Simulation summary

Crystal & Space group & Case & Functional & Remark & Result \\
\hline
Al_i in amorphous W$_{39}$Si$_{23}$N$_{38}$ & - & initially placed in the largest voids and relaxed, averaged over sites & PBEsol on r2SCAN geometries & not checked against measurements; a learned potential made the glass; the glass settled further at some sites & dissolution energy relative to bulk Al -0.97 eV \\
AlTi$_{2}$N & P6$_{3}$/mmc & interstitial H atom, H at its most stable position, relative to H$_{2}$ gas & r2SCAN+rVV10 on rescaled r2SCAN geometries & not checked against measurements & energy of solution ΔE$_{sol}$ (ZPE not included) -0.01 eV; impurity solution energy after r2SCAN zero-point correction 0.04 eV \\